With PBEsol ΔSCF on r2SCAN+rVV10 geometries, we obtain for a Sn atom (in C2H7OSn; bonded to O and 2 C, and to O of the surface) of the adsorbed product of the step O-SnMe3* + H2O → O-SnMe2(OH)* + CH4 (earlier: SnMe4 binds at O-H and loses Me as CH4) on hydroxylated wurtzite ZnO(0001) (5.6 bridging OH/nm²) (adsorbate coverage of 0.92 per nm²) (remark: its lab check passed, but had no case like this; the slab has an unscreened polarization field; the slab's own field lowers the top's lines by roughly 0.2 eV against the substrate's; its calibration, in a metal, may not carry over; the product may have lower forms) a Sn 3d5/2 BE (vs. E_vac of the adsorbate-free surface, one-point calibration to experiment) of 489.80 eV.